Calculated properties

DFT-HSE06 run on F_N near the Si3N4/GaN polar-face interfaces, 6.1 Å into the GaN from interface 1, the Ga face, (0001), of GaN against Si3N4 (remark: one site in one model; shallow levels aren't counted) finished: equilibrium charge state with EF = E_VBM of GaN = 2 e, q(EF = E_CBM), GaN = 0.00 e